Computed values

the reaction CCCC* → CCC* + C* on Ru(0001); r2SCAN+rVV10//rev-vdW-DF2 (remark: not checked against measurements); ΔrE for separately adsorbed species -0.84 eV